First-principles data

r2SCAN + SOC predicts that Sc2CoCu (space group Fm-3m) has a magnetocrystalline anisotropy energy per unit volume of 0.074 MJ/m³ and a magnetocrystalline energy of 0.030 meV per magnetic atom.